Simulation summary

crystal & symmetry & theory & calculated band gap Eg [eV] \\
\hline
Co3Ta2Ti & R-3m, no. 166 & PBE & 0.00 \\
POBr3 & Pnma, no. 62 & HSE06+D3 & 4.70 \\
Rb2SiOS2 & C2/m, no. 12 & HSEsol & 4.46 \\
Ba3SeF4 & R-3m, no. 166 & r2SCANh & 4.07 \\